At the r²SCAN level, N at the Σ3(111)[1-10] coherent twin boundary in fcc Cu (interstitial solute, 6.02×10¹⁴ atoms/cm²) shows a smallest distance between an nitrogen atom and any copper atom of 1.93 Å, a Bader partial charge on the N solute of -1.26 e and a change in grain boundary normal expansion with respect to the clean boundary of 0.41 Å.